Calculated properties

Sr2CaIn3Bi6 (space group C2/m) by GGA-PBEsol => mean distance from Sr to its 12 nearest neighbours 3.482 Å, mean distance from Ca to its 12 nearest neighbours 3.438 Å